Computed values

bare copper(111), tetrakis(dimethylamido)hafnium adsorbed on a full inhibitor layer of CF3COOH (bound by CF3COOH → C2O2F3* + ½ H2; 6.1 per nm²), less one molecule per cell,, simulation cell cross-section 1.48 nm²
functional: r2SCAN+rVV10
shortest hafnium–fluorine distance, from the molecule to an inhibitor: 2.56 Å
height of the precursor's Hf relative to the undisturbed layer's topmost non-H atom: 1.3 Å
Bader net charge of the adsorbate: 0.66 e